Computed values

Q: What does transition-state theory on rev-vdW-DF2//r2SCAN+rVV10 give for the reaction C4H10O3P* + H2 → BuPO3H2 + H* at a full inhibitor layer of butylphosphonic acid (bound by BuPO3H2 + OH* → PC4H10O3* + H2O; 3.4 per nm²) on amorphous SiO2 with 4.1 OH per nm² (1.45 nm² cell, gas at 10 Pa) (remark: r2SCAN+rVV10 missed its lab check on layers' densities and losses; one patch of a glass that a learned potential made; the loss may only thin the layer; the slab has a lower form)?
A: The log10 of the net turnover frequency in s⁻¹ at 150 °C, neglecting competing reactions is -15.8, the log10 of the net turnover frequency in s⁻¹ at 250 °C, neglecting competing reactions is -12.6, the log10 of the net turnover frequency in s⁻¹ at 350 °C, neglecting competing reactions is -10.4 and the log10 of the net turnover frequency in s⁻¹ at 450 °C, neglecting competing reactions is -8.9.